1. Rb3Ca2Br3Cl4 (Immm): r2SCAN+rVV10 average Bader charge of Rb 0.89 e, average Bader charge of Ca 1.56 e, average Bader charge of Br -0.81 e, average Bader charge of Cl -0.84 e
2. fluoralforsite (Ba5(PO4)3F): r2SCAN meta-GGA average Bader charge of Ba 1.67 e, average Bader charge of P 3.85 e, average Bader charge of O -1.59 e, average Bader charge of F -0.85 e
3. Ca3CuZn8 (R3m): r2SCAN meta-GGA average Bader charge of Ca 1.30 e, average Bader charge of Cu -0.27 e, average Bader charge of Zn -0.45 e
4. YSc2Al9 (P4/mmm): r2SCAN meta-GGA average Bader charge of Y 1.22 e, average Bader charge of Sc 1.27 e, average Bader charge of Al -0.42 e
5. Ca2Au17 (R-3m): r2SCAN meta-GGA average Bader charge of Ca 1.55 e, average Bader charge of Au -0.18 e
6. IrPdPt (C2/m): r2SCAN meta-GGA average Bader charge of Ir 0.07 e, average Bader charge of Pd 0.08 e, average Bader charge of Pt -0.15 e
7. BaVOF4 (Pca21): r2SCAN+U average Bader charge of Ba 1.76 e, average Bader charge of V 2.32 e, average Bader charge of O -1.07 e, average Bader charge of F -0.75 e
8. Ba3Fe(BO3)3 (R-3): r2SCAN+U average Bader charge of Ba 1.62 e, average Bader charge of Fe 1.99 e, average Bader charge of B 2.39 e, average Bader charge of O -1.56 e
9. Rb2Y2PaS6 (C2/m): r2SCAN+rVV10 average Bader charge of Rb 0.82 e, average Bader charge of Y 2.03 e, average Bader charge of Pa 2.24 e, average Bader charge of S -1.33 e
10. AgNbMoO6 (P-31c): r2SCAN meta-GGA average Bader charge of Ag 0.88 e, average Bader charge of Nb 2.84 e, average Bader charge of Mo 2.82 e, average Bader charge of O -1.09 e
11. RbEu(SeO4)2 (C2/m): r2SCAN meta-GGA average Bader charge of Rb 0.92 e, average Bader charge of Eu 2.24 e, average Bader charge of Se 3.00 e, average Bader charge of O -1.15 e
12. Na3Sc2PuS6 (C2/m): r2SCAN meta-GGA average Bader charge of Na 0.86 e, average Bader charge of Sc 1.89 e, average Bader charge of Pu 1.82 e, average Bader charge of S -1.36 e
13. Hf2TiNi3 (Pmmn): r2SCAN meta-GGA average Bader charge of Hf 1.51 e, average Bader charge of Ti 1.35 e, average Bader charge of Ni -1.45 e
14. CaLa3Y2Te6 (C2/m): r2SCAN+rVV10 average Bader charge of Ca 1.41 e, average Bader charge of La 1.47 e, average Bader charge of Y 1.68 e, average Bader charge of Te -1.53 e
15. RbAgRuBr6 (C2): r2SCAN+rVV10 average Bader charge of Rb 0.86 e, average Bader charge of Ag 0.56 e, average Bader charge of Ru 1.10 e, average Bader charge of Br -0.42 e
16. ScAl3C3 (P63/mmc): r2SCAN meta-GGA average Bader charge of Sc 1.78 e, average Bader charge of Al 2.36 e, average Bader charge of C -2.96 e